First-principles data

| compound | system | theory | remark | result |
|---|---|---|---|---|
| bare Cu(100) surface | surface Cu atom (bonded to 8 Cu, and to Cl and Hf of the adsorbate; 0.1 Å above the adsorbate-free surface's top heavy atom; one of 4 alike) beside intact adsorbed HfCl4, surface coverage 0.99 nm⁻² | RPBE ΔSCF on r2SCAN+rVV10 geometries | its lab check passed, but had no case like this | binding energy of the Cu 2p3/2 photoemission line (zero at the Fermi level, calibrated using one measured line) 932.50 eV; Cu 2p3/2 chemical shift referenced to the substrate's own Cu 2p3/2 line -0.31 eV |
| bare Cu2O(111) | surface Cu atom (bonded to 2 H and O, and to C of the adsorbate; 0.6 Å below the adsorbate-free surface's top heavy atom) beside reacted ZnEt2 (split into C2H5Zn (on Cu and O) and C2H5O (with O from the slab, with no bond to the surface)), coverage 0.81 per nm² | PBEsol ΔSCF on r2SCAN+rVV10 geometries | its lab check passed, but had no case like this; another termination may be more stable; the surface is metastable, as it has a lower form; includes a rearrangement of the slab; its calibration, in a metal, may not carry over; other products may be lower; less sure for a transition metal in a compound | binding energy E_b of the copper 2p3/2 level with respect to the vacuum level of the surface without adsorbates (calibrated to one measured line) 937.92 eV |